Computed values

compound	symmetry	method	result
cubic NRhV<sub>3</sub>	Pm-3m, No. 221	r2SCAN	Bader volume averaged over V sites 9.8 Å³; Bader volume averaged over Rh sites 20.8 Å³; Bader volume averaged over N sites 9.2 Å³
tetragonal MgTi<sub>2</sub>	I4/mmm, No. 139	r2SCAN	E<sub>form</sub> 0.03 eV per atom
hexagonal NiSb<sub>2</sub>Y<sub>2</sub>	P6<sub>3</sub>/mmc, No. 194	r2SCAN	N(E<sub>F</sub>) 0.20 per eV per atom
ZnAlF5·2H2O	Imma	r2SCAN	E(VB) − E(VB−1) 0.00 eV